MgCd₂Zn₃S₆ [P31m], (10-10) face, 17.6 Å thick film
functional: DFT-r2SCAN
IP: 6.4 eV

MgCuAs [P3m1], (11-20) face, 6.2 Å thick film
functional: DFT-HSE06
IP: 4.7 eV

Hg2ZnTe3 [P3m1], (11-20) surface, 9.0 Å film
functional: HSE12s
IP: 5.5 eV

Ca₂BiSb [R3m], (11-20) face, 4.9 Å thick film
functional: DFT-HSE06
IP: 4.2 eV

LaHS₂ [P2₁/m], (010) face, 13.2 Å thick film
functional: BLYP
IP: 5.4 eV

Mg₂PbS₃, (11-20) thin film, around 8 Å in thickness, indices relative to the ordered structure's axes, outermost Pb exchanged for Sn
functional: DFT-HSE06
IP: 5.5 eV

Hg₂ZnSe₃ [P3m1], (11-20) face, 6.3 Å thick film
functional: DFT-r2SCAN
IP: 5.7 eV

SrCuAs [P6₃/mmc], (11-20) face, 6.3 Å thick film
functional: DFT-r2SCAN
IP: 3.8 eV

CsNa₂Bi [P-3m1], (10-10) face, 9.7 Å thick film
functional: r2SCAN+SOC
IP: 1.8 eV

Sn₂OFBr [Cmme], (110) face, 5.1 Å thick film
functional: DFT-HSE06
IP: 5.8 eV

SnAs [R3m], 2D sheet, 2-layer stack
functional: HSE06+D3(BJ)
IP: 5.2 eV

Rb₂LiAlH₆ [Fm-3m], (110) face, 5.6 Å thick film
functional: DFT (LDA)
IP: 3.9 eV